Calculated properties

4.9 nm⁻² single-silanol α-cristobalite SiO2(101) modified by 2.5 nm⁻² HCl, recoil ejection of H3O from the surface, kick along the outward normal to the group H3O as a whole, which has no covalent bonds to the surface and whose O lies 0.99 Å below the highest atom, 1.63 nm² cell at 0 K, one trajectory after a recoil of 1.678 eV, the departing fragment being the kicked atoms with any ligands that hung on them, less any that have broken away
functional: r2SCAN molecular dynamics
remark: may be off, as the trajectory didn't conserve energy well
rise of the departing fragment at 119.89 fs: 3.52 angstrom
rise of the departing fragment at 146.65 fs: 4.02 angstrom
rise of the departing fragment at 179.56 fs: 4.51 angstrom
rise of the departing fragment at 223.36 fs: 5.00 angstrom

amorphous HfO2 with 6.7 OH per nm², then modified (added HCl: 5.0 per nm²), recoil ejection of HfCl3 from the surface, kick along the outward normal to the group HfCl3 as a whole with ligands that it shared with its neighbours, which has 4 Hf-O and 1 Cl-Hf bonds to the surface and whose Hf lies 1.85 Å below the highest atom, 1.19 nm² cell at 0 K, one trajectory after a recoil of 8.154 eV, the departing fragment being the kicked atoms with any ligands that hung on them, less any that have broken away
functional: r2SCAN molecular dynamics
remark: may be off, as the trajectory didn't conserve energy well; a learned potential made the glass
rise of the departing fragment at 23.8 fs: 0.53 angstrom
rise of the departing fragment at 50.8 fs: 1.01 angstrom
rise of the departing fragment at 88.3 fs: 1.52 angstrom
rise of the departing fragment at 134.8 fs: 2.00 angstrom
rise of the departing fragment at 200.8 fs: 2.50 angstrom
rise of the departing fragment at 274.44 fs: 3.00 angstrom

monolayer of MoS2, then modified (S replaced by 2 O: 11.5 per nm²), recoil ejection of MoO4 from the surface, kick along the outward normal to the group MoO4 as a whole with ligands that it shared with its neighbours, which has 2 Mo-O and 3 O-Mo bonds to the surface and whose Mo lies 1.85 Å below the highest atom, 1.40 nm² cell at 0 K, one trajectory after a recoil of 24.06 eV, the departing fragment being the kicked atoms with any ligands that hung on them, less any that have broken away
functional: r2SCAN molecular dynamics
rise of the departing fragment at 190.41 fs: 6.51 angstrom
rise of the departing fragment at 215.84 fs: 7.02 angstrom